DFT results

r²SCAN run on Ba2PtH4 (space group I4/mmm, No. 139) finished: formation energy per atom = -0.63 eV atom⁻¹
r²SCAN run on LaPdSb (space group F-43m, No. 216) finished: formation energy per atom = -1.25 eV atom⁻¹
r²SCAN run on TcOsAl2 (space group P4/nmm, No. 129) finished: formation energy per atom = -0.51 eV atom⁻¹
GGA-PBEsol run on ScPd3Au (space group Cmmm, No. 65) finished: formation energy per atom = -0.74 eV atom⁻¹
r²SCAN run on PbHfO3 (space group Pna2_1, No. 33) finished: formation energy per atom = -2.75 eV atom⁻¹
r2SCAN+D4 run on Ga6P5SCl (space group Pmn21) finished: formation energy per atom = -0.65 eV atom⁻¹
r2SCAN+rVV10 run on In2SnI4 (space group Cmmm) finished: formation energy per atom = -0.46 eV atom⁻¹
GGA-PBE run on Zr6PdSb2 (space group P-62m, No. 189) finished: formation energy per atom = -0.62 eV atom⁻¹